Crystal	Symmetry	System	Theory	Remark	Calculated smallest direct gap [eV]
PbZnO2	P4mm	nanosheet, thickness of 4 layers	r2SCAN meta-GGA	doubtful: the gap is so narrow that the bands may be crossed or inverted	1.038